First-principles data

1. BiSbAs2 (Pm): r2SCAN+rVV10 elastic constant C44 18.3 GPa, elastic constant C55 17.7 GPa, elastic constant C66 50.5 GPa, elastic constant C15 7.7 GPa, elastic constant C25 10.2 GPa, elastic constant C35 16.0 GPa
2. Na2PdP2O7 (C2/c): r2SCAN meta-GGA elastic constant C11 92.4 GPa, elastic constant C12 32.8 GPa, elastic constant C13 26.9 GPa, elastic constant C22 74.8 GPa, elastic constant C23 34.8 GPa, elastic constant C33 101 GPa
3. BiCu2O4 (I41/a): r2SCAN meta-GGA elastic constant C11 210 GPa, elastic constant C12 108 GPa, elastic constant C13 115 GPa, elastic constant C33 359 GPa, elastic constant C44 39.9 GPa, elastic constant C66 41.8 GPa
4. DyMo6S8 (R-3): r2SCAN meta-GGA elastic constant C11 134 GPa, elastic constant C12 54.9 GPa, elastic constant C13 71.2 GPa, elastic constant C33 253 GPa, elastic constant C44 57.9 GPa, elastic constant C14 17.9 GPa